First-principles data

| Compound | Space group | System | Functional | Remark | Result |
|---|---|---|---|---|---|
| Cu10Hg3Zn2Sn5S20 | C2 | interstitial Zn | a hydrogen-like model (on r2SCAN's band mass) | a hydrogen-like estimate | defect's donor level, below the conduction-band bottom 0.01 eV; defect's deepest level, from the nearer band edge 0.03 eV |
| Cd<sub>8</sub>Te<sub>7</sub>Se | F-43m | Ni interstitial | r2SCAN+rVV10, against HSE06's band edges | - | defect's donor level, below the conduction-band bottom 0.34 eV; defect's deepest level, from the nearer band edge 0.34 eV |
| HgMgSi<sub>2</sub>As<sub>4</sub> | I-4 | Ga on the Si site | r2SCAN, against HSE06's band edges | - | defect's donor level, below the conduction-band bottom 1.40 eV; defect's acceptor level, above the valence-band top 0.09 eV; defect's deepest level, from the nearer band edge 0.09 eV |
| Bi<sub>2</sub>Ca<sub>2</sub>O<sub>5</sub> | P-1 | Ag interstitial | r2SCAN, against HSE06's band edges | - | defect's donor level, below the conduction-band bottom 1.30 eV; defect's acceptor level, above the valence-band top 2.46 eV; defect's deepest level, from the nearer band edge 1.30 eV |
| bixbyite In<sub>2</sub>O<sub>3</sub> | Ia-3 | Ca on the In site | r2SCAN, against HSE06's band edges | - | defect's donor level, below the conduction-band bottom 1.72 eV; defect's acceptor level, above the valence-band top 0.88 eV; defect's deepest level, from the nearer band edge 0.88 eV; peak of the defect's emission 0.76 eV; defect's classical barrier to capture 0.15 eV |
| SnCa<sub>7</sub>N<sub>6</sub> | Ibam | Ir on the Sn site | r2SCAN, against HSE06's band edges | - | defect's donor level, below the conduction-band bottom 0.80 eV; defect's acceptor level, above the valence-band top 2.00 eV; defect's deepest level, from the nearer band edge 0.96 eV |
| Zr<sub>2</sub>ON<sub>2</sub> | C2/m | Mn on the Zr site | r2SCAN, against HSE06's band edges | - | defect's donor level, below the conduction-band bottom 2.05 eV; defect's acceptor level, above the valence-band top 1.59 eV; defect's deepest level, from the nearer band edge 1.30 eV |
| SnGa<sub>4</sub>O<sub>8</sub> | C2/m | C interstitial | r2SCAN, against HSE06's band edges | - | defect's donor level, below the conduction-band bottom 1.00 eV; defect's acceptor level, above the valence-band top 3.61 eV; defect's deepest level, from the nearer band edge 1.91 eV |
| Zn<sub>4</sub>CdTe<sub>4</sub>Se | Imm2 | Sb on the Zn site | r2SCAN+rVV10, against HSE06's band edges | - | defect's donor level, below the conduction-band bottom 0.76 eV; defect's deepest level, from the nearer band edge 0.76 eV |
| ZnSr<sub>2</sub>S<sub>3</sub> | Pnma | As on the S site | r2SCAN, against HSE06's band edges | - | defect's donor level, below the conduction-band bottom 2.60 eV; defect's acceptor level, above the valence-band top 1.51 eV; defect's deepest level, from the nearer band edge 1.51 eV |
| InMg<sub>2</sub>SbN<sub>4</sub> | Pmn2<sub>1</sub> | H interstitial | a hydrogen-like model (on r2SCAN's band mass) | a hydrogen-like estimate | defect's donor level, below the conduction-band bottom 0.03 eV; defect's deepest level, from the nearer band edge 0.03 eV |
| orthorhombic LaGaO3 | Pnma | interstitial Cu | r2SCAN, against HSE06's band edges | - | defect's donor level, below the conduction-band bottom 0.83 eV; defect's acceptor level, above the valence-band top 4.58 eV; defect's deepest level, from the nearer band edge 2.12 eV |
| CaSi<sub>2</sub>B<sub>2</sub>O<sub>8</sub> | Pnma | K interstitial | r2SCAN, against HSE06's band edges | - | defect's donor level, below the conduction-band bottom 1.41 eV; defect's deepest level, from the nearer band edge 1.41 eV |
| Bi<sub>2</sub>O<sub>2</sub>S | Pnnm | Si on the Bi site | a hydrogen-like model (on r2SCAN's band mass) | a hydrogen-like estimate | defect's donor level, below the conduction-band bottom 0.00 eV |
| Cd5ZnO6 | C2/m | interstitial Cu | a hydrogen-like model (on r2SCAN's band mass) | a hydrogen-like estimate | defect's donor level, below the conduction-band bottom 0.00 eV |
| Ag2SnTe2S | Cmc21 | Pd on Ag's site | r2SCAN+rVV10, against HSE06's band edges | - | defect's donor level, below the conduction-band bottom 0.46 eV; defect's acceptor level, above the valence-band top 0.54 eV; defect's deepest level, from the nearer band edge 0.13 eV |